First-principles data

Compound	Symmetry	System	Functional	me* [mₑ]
Na3Ba3As2Bi	P-62m	at 4.5 GPa	HSE06 hybrid DFT	0.27
orthorhombic Pb4 Se2 Sn1 Te3	#44	+4.5% biaxial strain in the (010) plane, other dimensions held	r2SCAN meta-GGA	0.18